Computed values

1. amorphous Si3N4 film surface with NH2 and NH site densities of 4.3 and 4.3 nm⁻², respectively, HCOOH adsorbed, in-plane cell area 1.16 nm²: optB88-vdW//r2SCAN+rVV10 (remark: not checked against measurements; one patch of a glass that a learned potential made; the slab has a lower form) molecular adsorption energy (negative if bound) -1.01 eV
2. methylated amorphous SiO2 (a model of SiOCH), with 2.8 Si-CH3 and 1.4 OH per nm², carrying the product of O-H* + Ru(cymene)(chd) → O-Ru(cymene)(chd·H)*, H2 adsorbed, in-plane cell area 1.45 nm²: ωB97M-V//r2SCAN+rVV10 (remark: not checked against measurements; one patch of a glass that a learned potential made; the slab may have a lower form) molecular adsorption energy (negative if bound) -0.10 eV
3. bare W(110) surface, dicarbonyl(methylcyclopentadienyl)(nitrosyl)molybdenum adsorbed on a full inhibitor layer of (dimethylamino)trimethylsilane (bound by SiMe3(NMe2) → SiC5H14N* + ½ H2; 2.0 per nm²), less one molecule per cell,, in-plane cell area 1.48 nm²: rev-vdW-DF2//r2SCAN+rVV10 (remark: not checked against measurements) molecular adsorption energy (negative if bound) -5.53 eV
4. bare TiN(100), (2,4-dimethylpentadienyl)(ethylcyclopentadienyl)ruthenium adsorbed on a full inhibitor layer of acetic acid (bound by AcOH → C2H3O2* + ½ H2; 5.6 per nm²), less one molecule per cell,, 1.78 nm² cell: rev-vdW-DF2//r2SCAN+rVV10 (remark: not checked against measurements) molecular adsorption energy (negative if bound) -1.01 eV
5. bare Mo(110) surface, MoOCl4 adsorbed on a full inhibitor layer of butanal (bound by butanal → C4H7O* + ½ H2; 5.9 per nm²), less one molecule per cell,, in-plane cell area 1.54 nm²: optB88-vdW//r2SCAN+rVV10 (remark: not checked against measurements; it binds more strongly between the inhibitors; the adsorbed precursor is ionized, so this holds only at about one per cell) molecular adsorption energy (negative if bound) -1.81 eV
6. bare Cu(111), HfCl4 adsorbed on a full inhibitor layer of pyridine (bound by pyridine → C5H4N* + ½ H2; 4.7 per nm²), less one molecule per cell,, 1.48 nm² cell: r2SCAN+rVV10 (remark: not checked against measurements; it binds more strongly between the inhibitors) molecular adsorption energy (negative if bound) -0.73 eV
7. amorphous Al2O3 with 7.2 OH per nm², MoF6 adsorbed on a full inhibitor layer of (dimethylamino)trimethylsilane (bound by SiMe3(NMe2) + H* → SiC3H9* + C2H7N; 2.7 per nm²), 1.11 nm² cell: HSE06-D3(BJ)//r2SCAN+rVV10 (remark: not checked against measurements; one patch of a glass that a learned potential made; the slab has a lower form) molecular adsorption energy (negative if bound) -0.50 eV
8. bare Ru(0001) surface, tetrakis(tert-butoxo)hafnium adsorbed on a full inhibitor layer of butylphosphonic acid (bound by BuPO3H2 → PC4H10O3* + ½ H2; 5.7 per nm²), less one molecule per cell,, in-plane cell area 1.57 nm²: rev-vdW-DF2//r2SCAN+rVV10 (remark: not checked against measurements; the reference layer relaxed to a lower form) molecular adsorption energy (negative if bound) -0.76 eV
9. clean (001) surface of C54-type TiSi2, Mo(C6H6)2 adsorbed, in-plane cell area 1.57 nm²: rev-vdW-DF2//r2SCAN+rVV10 (remark: not checked against measurements; a lower, reacted state exists; a structure isn't fully relaxed; the slab has a lower form) molecular adsorption energy (negative if bound) -0.87 eV
10. a-HfO2 with an OH site density of 6.7 sites/nm², tricarbonyl(trimethylenemethane)ruthenium adsorbed on a full inhibitor layer of acetylacetone (enol) (bound by Hacac + OH* → C5H7O2* + H2O; 3.3 per nm²), in-plane cell area 1.19 nm²: optB88-vdW//r2SCAN+rVV10 (remark: not checked against measurements; one patch of a glass that a learned potential made) molecular adsorption energy (negative if bound) -0.72 eV
11. hydroxylated monoclinic ZrO2(-111) facet bearing 4.5 bridging OH groups per square nanometer, MoO2Cl2 adsorbed on a full inhibitor layer of acetic acid (bound by AcOH + OH* → C2H3O2* + H2O; 4.5 per nm²), in-plane cell area 1.33 nm²: r2SCAN+rVV10 (remark: not checked against measurements; includes a rearrangement of the surface) molecular adsorption energy (negative if bound) -1.90 eV